Simulation summary

## Na$_2$CuTe$_2$ (No. 64)
r2SCAN+rVV10 results
net magnetic moment: 0.00 μB per atom

## O3-NaTiS2 (R-3m)
r2SCAN+rVV10 results
remark: the magnetic order is undecided
net magnetic moment: 0.00 μB per atom